{"compound": "HgZn2Te3(11-20)", "space_group": "P3m1, #156", "system": "6.6 Å thick layer", "method": "DFT-PBEsol", "surface energy [J/m^2]": 0.27}
{"compound": "TaNbAsP(010)", "space_group": "Imm2, #44", "system": "5.1 Å thick layer", "method": "MACE-MPA-0 (machine-learned potential)", "surface energy [J/m^2]": 2.19}